First-principles data

- Ga4 La3 Ru2 (C2/m): r²SCAN modulus of rigidity (G) 28.7 GPa, Young's modulus (Y) 76.8 GPa, Poisson's ratio 0.34, crystallographic density D$_{x}$ 7.44 g cm⁻³, modulus of hydrostatic compression 78.4 GPa, A$_{U}$ 0.80
- Mg6RuGa2 (P-62m): r²SCAN modulus of rigidity (G) 38.0 GPa, Young's modulus (Y) 94.3 GPa, Poisson's ratio 0.24, crystallographic density D$_{x}$ 3.83 g cm⁻³, modulus of hydrostatic compression 60.6 GPa, A$_{U}$ 0.20
- La2PdAs2 (P63/mmc): r2SCAN+rVV10 modulus of rigidity (G) 43.0 GPa, Young's modulus (Y) 111 GPa, Poisson's ratio 0.29, crystallographic density D$_{x}$ 7.06 g cm⁻³, modulus of hydrostatic compression 87.7 GPa, A$_{U}$ 0.10
- La1 O4 Rb1 Ti1 (P4/nmm): r²SCAN modulus of rigidity (G) 43.4 GPa, Young's modulus (Y) 112 GPa, Poisson's ratio 0.29, crystallographic density D$_{x}$ 5.38 g cm⁻³, modulus of hydrostatic compression 84.8 GPa, A$_{U}$ 1.3
- Ge4 Mn1 Sr2 Zn3 (P-4m2): r²SCAN modulus of rigidity (G) 42.1 GPa, Young's modulus (Y) 104 GPa, Poisson's ratio 0.23, crystallographic density D$_{x}$ 5.84 g cm⁻³, modulus of hydrostatic compression 65.2 GPa, A$_{U}$ 0.14
- Al1 Pd6 Zn1 (P4/mmm): r²SCAN modulus of rigidity (G) 42.1 GPa, Young's modulus (Y) 117 GPa, Poisson's ratio 0.39, crystallographic density D$_{x}$ 10.5 g cm⁻³, modulus of hydrostatic compression 176 GPa, A$_{U}$ 2.6
- Tl2Zr(AsO4)2 (P-3): r²SCAN modulus of rigidity (G) 10.4 GPa, Young's modulus (Y) 28.7 GPa, Poisson's ratio 0.38, crystallographic density D$_{x}$ 5.51 g cm⁻³, modulus of hydrostatic compression 38.2 GPa, A$_{U}$ 5.4
- ScRuSbO6 (P42nm): r²SCAN modulus of rigidity (G) 100 GPa, Young's modulus (Y) 261 GPa, Poisson's ratio 0.30, crystallographic density D$_{x}$ 5.86 g cm⁻³, modulus of hydrostatic compression 215 GPa, A$_{U}$ 1.5